Computed values

Compound  Symmetry  Method  Remark  Result
Cd2Sn4Se5Te  P3m1  r2SCAN meta-GGA  -  density of states N(E) averaged over approximately E_F ± 0.4 eV 0.072 states/eV per atom
Ge1 O5 Sr3  P-43m, cubic  AM05  doubtful  m_h* (harmonic average over directions) 1.446 m_0